First-principles data

Q: What does RPBE + Boltzmann transport give for CrB-type HfAl [Cmcm, #63] (remark: the same calculation in r2SCAN missed its lab check)?
A: The phonon-limited electron mean free path at 295 K along the a axis, calculated as ρλ divided by the phonon-limited resistivity is 4.27 nm, the phonon-limited electron mean free path at 295 K along the b axis, calculated as ρλ divided by the phonon-limited resistivity is 4.52 nm, the λ_c at 295 K, electron mean free path from (ρλ)_c/ρ_ph,c is 5.06 nm, the electron mean free path along [100], weighted by contribution to the current, at 295 K is 4.94 nm, the b-axis electron mean free path at 295 K (current-weighted average) is 4.61 nm and the current-weighted electron mean free path along the c axis at 295 K is 5.41 nm.

Task: estimate the RPBE + Boltzmann transport result for tetragonal Ta₂Si [I4/mcm, #140] (remark: the same calculation in r2SCAN missed its lab check).
Answer: phonon-limited electron mean free path at 295 K along the a axis, calculated as ρλ divided by the phonon-limited resistivity 4.03 nm, λ_c at 295 K, electron mean free path from (ρλ)_c/ρ_ph,c 4.79 nm, electron mean free path along [100], weighted by contribution to the current, at 295 K 4.52 nm and current-weighted electron mean free path along the c axis at 295 K 5.45 nm

Q: What does PBEsol + Boltzmann transport give for orthorhombic ZrIr [Cmcm, #63] (remark: the same calculation in r2SCAN missed its lab check)?
A: The phonon-limited electron mean free path at 295 K along the a axis, calculated as ρλ divided by the phonon-limited resistivity is 12.0 nm, the phonon-limited electron mean free path at 295 K along the b axis, calculated as ρλ divided by the phonon-limited resistivity is 10.2 nm, the λ_c at 295 K, electron mean free path from (ρλ)_c/ρ_ph,c is 13.2 nm, the electron mean free path along [100], weighted by contribution to the current, at 295 K is 12.7 nm, the b-axis electron mean free path at 295 K (current-weighted average) is 12.0 nm and the current-weighted electron mean free path along the c axis at 295 K is 14.4 nm.

Q: What does r2SCAN+SOC + Boltzmann transport give for rhombohedral SrCu₂Ga [R3̄m, #166] (remark: the same calculation in r2SCAN missed its lab check)?
A: The phonon-limited electron mean free path at 295 K along the a axis, calculated as ρλ divided by the phonon-limited resistivity is 9.04 nm, the λ_c at 295 K, electron mean free path from (ρλ)_c/ρ_ph,c is 4.98 nm, the electron mean free path along [100], weighted by contribution to the current, at 295 K is 9.67 nm and the current-weighted electron mean free path along the c axis at 295 K is 7.10 nm.

Task: estimate the r2SCAN + Boltzmann transport result for cubic LiCu₂Ge [Fm3̄m, #225] (remark: this method missed its lab check).
Answer: EMFP at 295 K (ρλ product / phonon-limited resistivity) 13.2 nm and electronic mean free path at 295 K, weighted by contribution to the current 14.7 nm

Q: What does RPBE + Boltzmann transport give for trigonal Pt₂Al₃ [P3̄m1, #164] (remark: the same calculation in r2SCAN missed its lab check)?
A: The phonon-limited electron mean free path at 295 K along the a axis, calculated as ρλ divided by the phonon-limited resistivity is 25.3 nm, the λ_c at 295 K, electron mean free path from (ρλ)_c/ρ_ph,c is 26.9 nm, the electron mean free path along [100], weighted by contribution to the current, at 295 K is 26.8 nm and the current-weighted electron mean free path along the c axis at 295 K is 28.6 nm.

Q: What does RPBE + Boltzmann transport give for C15 HfMo₂ (remark: the same calculation in r2SCAN missed its lab check)?
A: The EMFP at 295 K (ρλ product / phonon-limited resistivity) is 9.61 nm and the electronic mean free path at 295 K, weighted by contribution to the current is 10.6 nm.

Q: What does PBEsol + Boltzmann transport give for δ-Ni₂Si (remark: the same calculation in r2SCAN missed its lab check)?
A: The phonon-limited electron mean free path at 295 K along the a axis, calculated as ρλ divided by the phonon-limited resistivity is 6.10 nm, the phonon-limited electron mean free path at 295 K along the b axis, calculated as ρλ divided by the phonon-limited resistivity is 7.00 nm, the λ_c at 295 K, electron mean free path from (ρλ)_c/ρ_ph,c is 6.46 nm, the electron mean free path along [100], weighted by contribution to the current, at 295 K is 7.23 nm, the b-axis electron mean free path at 295 K (current-weighted average) is 8.25 nm and the current-weighted electron mean free path along the c axis at 295 K is 7.07 nm.

Q: What does PBEsol + Boltzmann transport give for CaCu5-type YCu₅ (remark: the same calculation in r2SCAN missed its lab check)?
A: The phonon-limited electron mean free path at 295 K along the a axis, calculated as ρλ divided by the phonon-limited resistivity is 9.85 nm, the λ_c at 295 K, electron mean free path from (ρλ)_c/ρ_ph,c is 10.2 nm, the electron mean free path along [100], weighted by contribution to the current, at 295 K is 10.6 nm and the current-weighted electron mean free path along the c axis at 295 K is 10.9 nm.

Q: What does PBEsol + Boltzmann transport give for L12 ScRh₃ (remark: the same calculation in r2SCAN missed its lab check)?
A: The EMFP at 295 K (ρλ product / phonon-limited resistivity) is 5.13 nm and the electronic mean free path at 295 K, weighted by contribution to the current is 6.38 nm.

Q: What does RPBE + Boltzmann transport give for cubic Laves phase CuBe₂ (remark: the same calculation in r2SCAN missed its lab check)?
A: The EMFP at 295 K (ρλ product / phonon-limited resistivity) is 24.5 nm and the electronic mean free path at 295 K, weighted by contribution to the current is 26.6 nm.

Q: What does r2SCAN + Boltzmann transport give for FeB-type TiSi [Pnma, #62] (remark: this method missed its lab check)?
A: The phonon-limited electron mean free path at 295 K along the a axis, calculated as ρλ divided by the phonon-limited resistivity is 15.4 nm, the phonon-limited electron mean free path at 295 K along the b axis, calculated as ρλ divided by the phonon-limited resistivity is 14.7 nm, the λ_c at 295 K, electron mean free path from (ρλ)_c/ρ_ph,c is 15.7 nm, the electron mean free path along [100], weighted by contribution to the current, at 295 K is 16.3 nm, the b-axis electron mean free path at 295 K (current-weighted average) is 15.5 nm and the current-weighted electron mean free path along the c axis at 295 K is 16.7 nm.

Task: estimate the PBEsol + Boltzmann transport result for hexagonal LiPd [P6̄m2, #187] (remark: the same calculation in r2SCAN missed its lab check).
Answer: phonon-limited electron mean free path at 295 K along the a axis, calculated as ρλ divided by the phonon-limited resistivity 28.3 nm, λ_c at 295 K, electron mean free path from (ρλ)_c/ρ_ph,c 33.9 nm, electron mean free path along [100], weighted by contribution to the current, at 295 K 29.7 nm and current-weighted electron mean free path along the c axis at 295 K 36.6 nm

Task: estimate the RPBE + Boltzmann transport result for orthorhombic Ca₂MgPd₂ [Immm, #71] (remark: the same calculation in r2SCAN missed its lab check).
Answer: phonon-limited electron mean free path at 295 K along the a axis, calculated as ρλ divided by the phonon-limited resistivity 23.3 nm, phonon-limited electron mean free path at 295 K along the b axis, calculated as ρλ divided by the phonon-limited resistivity 22.1 nm, λ_c at 295 K, electron mean free path from (ρλ)_c/ρ_ph,c 22.1 nm, electron mean free path along [100], weighted by contribution to the current, at 295 K 23.9 nm, b-axis electron mean free path at 295 K (current-weighted average) 23.4 nm and current-weighted electron mean free path along the c axis at 295 K 24.1 nm

Task: estimate the PBEsol + Boltzmann transport result for RuSb [Pnma] (remark: the same calculation in r2SCAN missed its lab check; the mean free path is too short for Boltzmann transport to be reliable).
Answer: phonon-limited electron mean free path at 295 K along the a axis, calculated as ρλ divided by the phonon-limited resistivity 1.48 nm, phonon-limited electron mean free path at 295 K along the b axis, calculated as ρλ divided by the phonon-limited resistivity 2.45 nm, λ_c at 295 K, electron mean free path from (ρλ)_c/ρ_ph,c 1.75 nm, electron mean free path along [100], weighted by contribution to the current, at 295 K 1.81 nm, b-axis electron mean free path at 295 K (current-weighted average) 2.90 nm and current-weighted electron mean free path along the c axis at 295 K 2.08 nm

Task: estimate the r2SCAN + Boltzmann transport result for D022 TaNi3 [I4/mmm] (remark: this method missed its lab check).
Answer: phonon-limited electron mean free path at 295 K along the a axis, calculated as ρλ divided by the phonon-limited resistivity 14.7 nm, λ_c at 295 K, electron mean free path from (ρλ)_c/ρ_ph,c 12.8 nm, electron mean free path along [100], weighted by contribution to the current, at 295 K 15.2 nm and current-weighted electron mean free path along the c axis at 295 K 14.1 nm